Calculated properties

compound  space group  case  theory  remark  result
Hf (hafnium metal)  P63/mmc, hexagonal  migration of the Si interstitial  RPBE on r²SCAN geometries  not checked against measurements  formation energy of the highest transition state for Si migration, referenced to bulk Si 1.78 eV
ZrB2 (zirconium boride)  P6/mmm, hexagonal  migration of the Mn interstitial  r²SCAN  not checked against measurements; may not be converged with the cell's size  formation energy of the highest transition state for Mn migration, referenced to bulk Mn 9.64 eV
TaN  P-62m  Si migration by the interstitial mechanism  RPBE on r²SCAN geometries  not checked against measurements; may not be converged with the cell's size; a lower path may be missing  formation energy of the highest transition state for Si migration, referenced to bulk Si 9.43 eV
HfB2  P6/mmm  Sn migration by the interstitial mechanism  PBEsol on r²SCAN geometries  not checked against measurements; may not be converged with the cell's size  formation energy of the highest transition state for Sn migration, referenced to bulk Sn 17.08 eV
W (wolfram)  Pm-3n, cubic  migration of the Ag interstitial  PBEsol on r²SCAN geometries  not checked against measurements  formation energy of the highest transition state for Ag migration, referenced to bulk Ag 9.71 eV